Computed values

LDA + Landauer transport predicts that Co substituting for Ru at the Σ3 (112)[11̄0] symmetric tilt grain boundary in CsCl-type RuAl (solute coverage 2.29 atoms/nm²) (remark: the same calculation in r2SCAN missed its lab check on pure metals' clean boundaries; what a magnetic solute adds depends strongly on the functional; the functionals differ on the solute's moment; may not be converged) has a RA_↑ of 1.68 fΩ m² and a spin-down resistance-area product of 1.37 fΩ m².
HSE06 predicts that hexagonal Zr₅CuBi₃ (P6₃/mcm) (after r2SCAN structural relaxation) has an average carrier speed at the Fermi level of 4.57 ×10⁵ m/s.
HSE06 gives one extra H2O molecule (intact or dissociated into two OH groups) in amorphous In-Ga-Zn-O (In:Ga:Zn = 1:1:4) (at a site beside a void where it rests at charge 0 as two hydroxyls, with O bonded to Ga at 1.88 Å, Zn at 2.04 Å, Zn at 2.30 Å, and O bonded to Zn at 1.93 Å, Zn at 1.99 Å, Fermi level at the conduction band minimum, against water vapour) (remark: a learned potential made the glass; not checked against measurements, and a related check on crystals missed; without dispersion; one site in one model) a ΔE_f (charge 0) of -0.82 eV.
DD-PBE0 on r2SCAN geometries predicts that an extra Al atom in amorphous MgSiO3 (charge +3, mean over cells) (remark: not checked against measurements; a learned potential made the glass; a lower path may be missing) has an E_m for migration 10 Å away from the lowest-energy site of 4.23 eV.
rev-vdW-DF2 gives the band of the symmetric Hf-Cl stretch of Cl bonded to Hf (one mode per cell) at the reacting site after the step Si-H* + HfCl4 → Si-HfCl3* + HCl on Si(100)-(2×1) with the dangling bond of each dimer atom saturated by H (cell area 1.2 nm²) (remark: the product may have lower forms) a harmonic vibrational wavenumber ν̃ of 370 cm-1.
r²SCAN gives an O atom (bonded to 3 Ga; 2.58 Å from the defect) at interstitial H (charge -1; as H on metal; nearest metals Ga at 1.7 Å, Ga at 2.0 Å, Zn at 2.9 Å, Ga at 2.9 Å and Ga at 3.4 Å) in amorphous InGaZnO4 of low density (5.53 g/cm³) (remark: not checked against measurements; a learned potential made the glass; usually not the lowest form at this charge; includes a lasting rearrangement of the glass; without the cell's charged background, about 0.2 eV higher per unit of positive charge; with the core hole its sign may differ) an O 1s BE shift (initial state only) vs. mean O BE of the defect-free film of 0.46 eV and an initial-state chemical shift of the O 1s XPS binding energy from the same atom's defect-free value of -0.30 eV.
transition-state theory on RPBE//r2SCAN+rVV10 predicts that the etch step (*O)2SiF2 + FNO(g) → (*O)SiF3 + *ONO (FNO breaking the Si-O back bond) on amorphous SiO2 with 4.1 F per nm² (at the Si that starts bonded to F at 1.56, F at 1.58, O at 1.60 and O at 1.61 Å, whose 1.61 Å bond breaks, 1.45 nm² cell) (remark: r2SCAN+rVV10 missed its lab check on barriers; a lower path may exist; one patch of a glass that a learned potential made; one site of one small amorphous model; the surface is metastable, as it has a lower form) has a log₁₀[r(1 Torr, 25 °C)/s⁻¹] for reaction from the gas phase (r per free site) of -12.8, a log₁₀[r(1 Torr, 250 °C)/s⁻¹] for reaction from the gas phase (r per free site) of -6.8 and a log₁₀[r(1 Torr, 600 °C)/s⁻¹] for reaction from the gas phase (r per free site) of -3.5.
Experimentally, Mo2C (Pbcn) has a formation enthalpy of -52.3 kJ/mol (orthorhombic, 298 K). optB88-vdW//rev-vdW-DF2 gives orthorhombic Mo₂C (remark: not checked against measurements) an E_form of -0.15 eV per atom.
a collision-limit estimate on ωB97M(2)//PBE0-D3(BJ) predicts that the gas-phase reaction Te(NEtMe)2 → Te(NEtMe) + NEtMe (remark: not checked against measurements) has a log10 of an upper bound on the high-pressure rate constant in s⁻¹ at 200 °C of 1.0, a log10 of an upper bound on the high-pressure rate constant in s⁻¹ at 300 °C of 4.4 and a log10 of an upper bound on the high-pressure rate constant in s⁻¹ at 400 °C of 6.8.
a collision-limit estimate on CCSD(T)//PBE0-D3(BJ) gives the gas-phase reaction GaH2I → GaH2 + I (remark: not checked against measurements) a log10 of an upper bound on the high-pressure rate constant in s⁻¹ at 200 °C of -19.3, a log10 of an upper bound on the high-pressure rate constant in s⁻¹ at 300 °C of -13.2 and a log10 of an upper bound on the high-pressure rate constant in s⁻¹ at 400 °C of -8.9.
ωB97M-V/C-PCM//B3LYP-D4 predicts that the attack of aqueous OH⁻, accompanied by N(CH₃)₄⁺, that breaks the Ge–Ge bond of the Ge cluster model GeH₂(GeH₃)-GeH₃ (with 3 extra waters treated explicitly, 1 mol L⁻¹ preassembled etchant, direct pathway involving no adduct) (remark: this method missed its lab check) has a ΔG(separated reactants → reactant complex) at 25 °C of 36.4 kJ mol⁻¹, a ΔG(INT) relative to isolated reactants (bond cleaved, new group on central atom, T = 25 °C) of 72.7 kJ mol⁻¹, a ΔG of TS2 vs. separated reactants (H transfer, 25 °C) of 94.0 kJ mol⁻¹ and a ΔG_PC relative to isolated reactants (T = 25 °C) of 36.0 kJ mol⁻¹.
RPBE//rev-vdW-DF2 gives the loss of the N(CH₃)₂ ligand from adsorbed Al(N(CH₃)₂)(Cp) to form surface-bound Al(Cp) and N(CH₃)₂ species on Al/Ni-terminated NiAl(110) a forward barrier E_a,fwd, referenced to the adsorbed reactant of 0.59 eV.
PBEsol on rescaled r2SCAN geometries predicts that the Ti-N pair (Ti on Mo's site and interstitial N) in Mo (Im-3m) (108-site supercell, 1.89 Å apart, sharing 4 host neighbours, N beside 5 Mo) (remark: not checked against measurements; the interaction reaches far, so further shells and periodic images may matter) has a pair binding energy (positive when binding is favorable) of 0.556 eV.
RPBE on rescaled rev-vdW-DF2 geometries predicts that a single tin atom substituted into the niobium lattice 2.2 Å beneath the (110) face (remark: the same calculation in rev-vdW-DF2 missed its lab check on pure metals) has a ΔE_sub for host + α-Sn(s) → Sn-substituted host + Nb(s) of -0.07 eV and a segregation energy ΔE_seg referenced to a like site 4.6 Å beneath the surface (negative values favour this site) of 0.49 eV.
r2SCAN+rVV10 predicts that initially bare W(110), after adsorbing 10.6 H per nm² (0.85 nm² cell) has an average Bader charge on added H atoms coordinated to 3 W of -0.48 e and a mean H-W bond distance for added H coordinated to 3 W of 1.995 Å.
r2SCAN+rVV10 predicts that Cu/Ta(110) (single adatom, 1.5% biaxial compression) has a shortest distance to an Ta atom at the most stable adsorption site of 2.56 Å, a vertical distance above the outermost atom of the clean surface, at the minimum-energy site of 1.91 Å, a net Bader charge at the lowest-energy adsorption site of -0.44 e and an unsigned Hirshfeld spin moment of the adatom in its ground-state adsorption site of 0.00 μ_B.